DFT results

Calculations on La₄Ni₈AgAuSb₆ in I4̄2m, #121 with SevenNet-0 (machine-learned potential) yield an average volume per atom of 20.0 Å³ per atom.